[r²SCAN+rVV10] palladium selenide (Pd5Se8) in F-43m, no. 216: bulk modulus = 65 GPa